DFT results

crystal  space group  system  theory  remark  result
CuAu5 intermetallic  P-62m  -  r²SCAN  -  number of 3d electrons per copper atom in filled states 9.8; occupied Cu 3d band centre relative to EF -2.26 eV; number of 5d electrons per gold atom in filled states 9.8; occupied Au 5d band centre relative to EF -4.39 eV
Rb3FeO3 (rubidium iron oxide)  C2/m  -  r²SCAN+U shifted to the HSE06 gap  -  589 nm refractive index for polarization 33° off the c-axis 1.74; real part of the refractive index for E ∥ b at 589 nm 1.82; refractive index for 589 nm light polarised at an angle of 46° to the a-axis 1.85
CoCu2Al3 intermetallic  P4/mmm  -  r²SCAN  -  small-sphere absorption in water over the 400–700 nm range 13 μm²/μm³; small-sphere absorption in water over the 700–1350 nm range 5.5 μm²/μm³
TiAl8 intermetallic  I4/mmm  -  r²SCAN  -  bulk modulus B0 98 GPa
TlCaBiCl6  P-31c  -  r²SCAN+rVV10  -  volume 31.9 Å³/atom
K4Mg2SnGe  Amm2  -  r²SCAN  -  energy above the convex hull 23 meV/atom; atomization energy per atom 1.95 eV/atom; density 2.22 g cm⁻³; spin-orbit-corrected formation energy per atom -0.203 eV/atom
Ag5F2 (silver fluoride)  C2/m  -  r²SCAN  elastically unstable  density 8.76 g cm⁻³
KSnSe3  P-1  -  r²SCAN+rVV10  -  average K Bader charge 0.84 e; average Sn Bader charge 1.33 e; average Se Bader charge -0.72 e
LaCeCu2O2Te2  P4mm  -  r²SCAN  -  magnitude of the Ce spin magnetic moment with spin-orbit coupling 0.89 Bohr magnetons
Sr2EuSbO6  R-3  -  r²SCAN  -  net spin moment 0.60 μB per atom
Y4FeGa12  Im-3m  -  r²SCAN  -  11 component of the elastic stiffness tensor in Voigt notation 158 GPa; 12 component of the elastic stiffness tensor in Voigt notation 44.8 GPa; 44 component of the elastic stiffness tensor in Voigt notation 52.8 GPa
Ca2ZnSb2  Pnma  -  r²SCAN+rVV10  -  rigidity modulus 26.6 GPa; Young's modulus E 65.1 GPa; Poisson's ratio (μ) 0.22; density 4.67 g cm⁻³; hydrostatic bulk modulus 34.0 GPa; elastic anisotropy (universal index) 1.2
NpHO  R-3m  237Np Mössbauer spectrum  r²SCAN  -  Np IS vs. NpAl2 19 mm/s
Y3Pd3Cu  Imm2  -  r²SCAN  -  average Y Bader charge 1.69 e; average Pd Bader charge -1.47 e; average Cu Bader charge -0.68 e
Rb2TiBr6  Fm-3m  -  r²SCAN+rVV10 shifted to the HSE06 gap  -  long-wavelength refractive index 2.04; ε_inf 4.17; index of refraction at 589 nm 2.22; direct absorption onset at α = 1 μm⁻¹ 2.75 eV; calculated absorption edge offset above Eg 0.14 eV; direct absorption onset at α = 10 μm⁻¹ 2.98 eV
ordered La2AsSe0.75S0.25  R-3m  -  r²SCAN+rVV10  -  small-sphere absorption in water over the 400–700 nm range 9.1 μm²/μm³; small-sphere absorption in water over the 700–1350 nm range 23 μm²/μm³
CrSeS  R3m  -  r²SCAN+rVV10  -  ε2^inter(3 eV) 8.7; ε2^inter(5 eV) 6.9
Y4GaAsS2  P2/m  -  r²SCAN  -  ħω_p 2.56 eV; Fermi velocity vF (rms) 5.37 ×10⁵ m/s; resistivity–mean free path product (ρλ) 41.4 ×10⁻¹⁶ Ω m²; ωp,min 2.47 eV; maximum plasma energy ħω_p 2.73 eV; ρλ product along the best axis 38.8 ×10⁻¹⁶ Ω m²
CaPd6Bi2 intermetallic  P-3m1  -  r²SCAN  -  dNN(Pd–Bi) 2.67 Å; first-neighbor distance r(Pd–Pd) 2.72 Å; dNN(Ca–Pd) 3.10 Å
CuPSe2  Pnma  -  r²SCAN  -  ε2^inter(0.5 eV) 8.4; ε2^inter(0.75 eV) 4.7; ε2^inter(1 eV) 4.7; ε2^inter(1.25 eV) 6.8; ε2^inter(1.5 eV) 4.2; ε2^inter(2 eV) 3.4
CdVO3F  P21/m  -  r²SCAN  -  energy above the convex hull 22 meV/atom; atomization energy per atom 4.85 eV/atom; density 5.14 g cm⁻³
Fr2NbNiS4  Fddd  -  r²SCAN+rVV10  -  volume 31.0 Å³/atom
AgAsO3  C2/m  -  r²SCAN  elastically unstable  density 6.29 g cm⁻³
LaMg4Pd intermetallic  Pmma  -  r²SCAN  -  width of the hyperbolic frequency range 0.00 eV; interband ε2 averaged over 800–2500 nm 42